First-principles data

## 4H-SiC (P63mc), Mg on Si's site next to interstitial O, 4H polytype, charge +1, spin 1/2, on the quasi-cubic site of Si, about C1 symmetry, nucleus: Si with 4 C at 1.86 to 1.88 Å, 1.86 Å from the atom with the most spin, the higher in isotropic coupling's size of 2 such
DD-PBE0 on HSE06 geometries results
spin-up minus spin-down electron count in the atom's Voronoi cell: 0.003 electrons

## ZB GaAs, Mn substituting for Ga, charge -1, spin 5/2, about Td symmetry, nucleus: Ga with 4 As at 2.45 to 2.46 Å, 6.93 Å from the atom with the most spin, mean of 12 alike
DD-PBE0 on HSE06 geometries results
spin-up minus spin-down electron count in the atom's Voronoi cell: 0.000 electrons

## zircon-type ZrSiO$_4$, complex formed by a vacant O site and H in an interstitial position, charge 0, spin 1/2, about Cs symmetry, nucleus: Si with 4 O at 1.63 Å, 3.62 Å from the atom with the most spin
PBEsol on HSE06 geometries results
remark: this charge is never the stable one
spin-up minus spin-down electron count in the atom's Voronoi cell: 0.007 electrons

## C (#227), complex formed by a Be substitutional and an O substitutional, charge -1, spin 1/2, about Cs symmetry, nucleus: C with 4 C at 1.54 to 1.55 Å, 2.52 Å from the atom with the most spin, mean of 2 alike
r²SCAN on HSE06 geometries results
spin-up minus spin-down electron count in the atom's Voronoi cell: 0.011 electrons